crystal & system & theory & remark & log₁₀[k_∞(100 °C)/(cm³ molec⁻¹ s⁻¹)] & log₁₀[k_∞(200 °C)/(cm³ molec⁻¹ s⁻¹)] & log₁₀[k_∞(300 °C)/(cm³ molec⁻¹ s⁻¹)] & log₁₀[k_∞(400 °C)/(cm³ molec⁻¹ s⁻¹)] \\
\hline
gas-phase abstraction Rh(MeCp)(chd) + CH3 → Rh(cyclo[C(CH2)CHCHCHCH])(chd) + CH4 & chd: 1,3-cyclohexadiene & transition-state theory with Eckart tunneling on r2SCAN-D4//ωB97X-D3(BJ) & not checked against measurements & -16.7 & -16.1 & -15.6 & -15.2 \\
protonolysis reaction Nb(CH3O)5(g) + HCl(g) → Nb(CH3O)4Cl(g) + CH3OH(g) & - & transition-state theory with Eckart tunneling on PW6B95-D3(BJ)//ωB97X-D3(BJ) & the same calculation in ωB97M-V missed its lab check on rates; overstated, as the saddle lies below the reactants & -11.1 & -11.7 & -12.1 & -12.3 \\
the gas-phase oxidative addition Mo(C6H6)(CO)2 + CH4 → MoH(C6H6)(CH3)(CO)2 & - & transition-state theory with Eckart tunneling on ωB97M-V//ωB97X-D3(BJ) & this method missed its lab check on rates; part of the path wasn't followed, so the barrier may be higher; may be far slower at low pressure & -18.4 & -17.2 & -16.3 & -15.7 \\
gas-phase formation of WO(CH3)4 and Al(CH3)2Cl from WO(CH3)3Cl and Al(CH3)3 via ligand exchange & - & transition-state theory with Eckart tunneling on PBE0-D3(BJ)//ωB97X-D3(BJ) & not checked against measurements; overstated, as the saddle lies below the reactants & -12.1 & -13.1 & -13.6 & -14.0 \\
the gas-phase protolysis Rh(EtCp)(chd) + HBr → Rh(chd)Br + EtCpH & EtCpH: 1-ethylcyclopentadiene, chd: 1,3-cyclohexadiene & transition-state theory with Eckart tunneling on ωB97M-V//ωB97X-D3(BJ) & this method missed its lab check on rates & -23.2 & -21.2 & -19.9 & -19.0 \\
protonolysis reaction WOCl4(g) + HBr(g) → WOBrCl3(g) + HCl(g) & - & transition-state theory with Eckart tunneling on PBE0-D3(BJ)//ωB97X-D3(BJ) & the same calculation in ωB97M-V missed its lab check on rates & -18.1 & -17.1 & -16.4 & -15.9 \\
gas-phase abstraction Ru(acac)3 + H → Ru(CH3C(O)CHC(CH2)O)(acac)2 + H2 & acac: acetylacetonate & transition-state theory with Eckart tunneling on r2SCAN-D4//ωB97X-D3(BJ) & not checked against measurements & -10.2 & -10.3 & -10.3 & -10.3 \\
the gas-phase protolysis Ga(CH3)3 + CH3CH2OH → Ga(CH3CH2O)(CH3)2 + CH4 & - & transition-state theory with Eckart tunneling on PBE0-D3(BJ)//ωB97X-D3(BJ) & the same calculation in ωB97M-V missed its lab check on rates & -18.0 & -17.3 & -16.8 & -16.5 \\
protonolysis reaction TiI4(g) + PH3(g) → Ti(PH2)I3(g) + HI(g) & - & transition-state theory with Eckart tunneling on PBE0-D3(BJ)//ωB97X-D3(BJ) & the same calculation in ωB97M-V missed its lab check on rates & -30.4 & -26.7 & -24.1 & -22.3 \\
the gas-phase protolysis TiCp(OH)2Cl + H2O → TiCp(OH)3 + HCl & - & transition-state theory with Eckart tunneling on PW6B95-D3(BJ)//ωB97X-D3(BJ) & the same calculation in ωB97M-V missed its lab check on rates & -18.9 & -18.0 & -17.4 & -17.0 \\
the gas-phase protolysis Al(CH3CH(CH3)O)(CH3)2 + N2H4 → Al(CH3CH(CH3)O)(NH2NH)(CH3) + CH4 & - & transition-state theory with Eckart tunneling on r2SCAN-D4//ωB97X-D3(BJ) & the same calculation in ωB97M-V missed its lab check on rates & -16.0 & -15.8 & -15.7 & -15.5 \\
gas-phase abstraction Ir(acac)(CO)2 + O → Ir(CH3C(O)CHC(CH2)O)(CO)2 + OH & acac: acetylacetonate & transition-state theory with Eckart tunneling on ωB97M-V//ωB97X-D3(BJ) & not checked against measurements & -14.8 & -14.3 & -13.9 & -13.6 \\
gas-phase formation of WH3(O)F and SiH3F from WH2(O)F2 and SiH4 via ligand exchange & - & transition-state theory with Eckart tunneling on ωB97M-V//ωB97X-D3(BJ) (ωB97X-V for some structures) & not checked against measurements & -19.5 & -18.2 & -17.3 & -16.7 \\
gas-phase abstraction W((CH3)3CN)2(N(CH3)2)2 + H → W(CH3C(CH2)(CH3)N)((CH3)3CN)(N(CH3)2)2 + H2 & - & transition-state theory with Eckart tunneling on PW6B95-D3(BJ)//ωB97X-D3(BJ) & not checked against measurements & -14.5 & -13.6 & -13.0 & -12.5 \\
protonolysis reaction Si(CH3)(OH)3(g) + H2O(g) → Si(OH)4(g) + CH4(g) & - & transition-state theory with Eckart tunneling on CCSD(T)//ωB97X-D3(BJ) & the same calculation in ωB97M-V missed its lab check on rates & -38.2 & -33.4 & -30.2 & -27.9 \\
gas-phase insertion WH2Cp2 + GeH2 → WH(GeH3)Cp2 & - & transition-state theory with Eckart tunneling on r2SCAN-D4//ωB97X-D3(BJ) & the same calculation in ωB97M-V missed its lab check on rates; overstated, as the saddle lies below the reactants; may be far slower at low pressure & -9.5 & -9.5 & -9.6 & -9.8 \\